DFT results

crystal & symmetry & case & theory & theoretical bandgap energy [eV] & observed \\
\hline
Ti$_{12}$Cu$_{3}$Ni & #139 & +1% [110] uniaxial strain & HSE06 & 0.00 & - \\
SrCuInS$_{3}$ & #63 & - & r2SCAN & 0.85 & - \\
TaNb$_{3}$O$_{8}$F$_{4}$ & #25 & - & evGW0@r²SCAN & 3.81 & - \\
Sr$_{2}$CaSe$_{3}$ & #63 & - & HSEsol & 2.52 & - \\
MnFe$_{3}$Co$_{3}$ & #42 & -1.2% [010] uniaxial strain & HSE06 & 0.00 & - \\
LaPd$_{4}$Al$_{3}$ & #12 & - & HSE06 & 0.00 & - \\
krypton (Kr) & #225 & under an applied pressure of 1.5 GPa & B3LYP & 9.01 & Kr (solid, Fm-3m) at ambient pressure: band gap = 11.6 eV (single crystal) \\
Y3NiLiCuAl3 & P-62c & +1.6% biaxial strain in the (0001) plane & r2SCAN & 0.00 & - \\
TaWNi$_{12}$Ga$_{2}$ & #139 & - & r2SCAN & 0.00 & - \\
C$_{8}$H$_{6}$S$_{2}$ & #14 & - & DD-r²SCANH & 4.77 & - \\
CaZnOTe & #186 & keeping the SrZnOTe lattice & HSE06 & 2.50 & - \\
Ag$_{2}$ZnGeSe$_{3}$Te & #8 & - & HSE06 & 0.56 & - \\
C12H16Cl2AgN4O8 & P-1 & - & r2SCAN & 0.00 & - \\
MnGaAl$_{3}$ & #74 & NM calculation & SOGGA & 0.00 & - \\
C$_{5}$H$_{8}$F$_{4}$N$_{2}$O & #15 & (001)-plane biaxial strain: +1.5% & r²SCAN+rVV10 & 4.81 & - \\
Ca$_{2}$AgGe$_{2}$ & #12 & - & PBEsol & 0.00 & - \\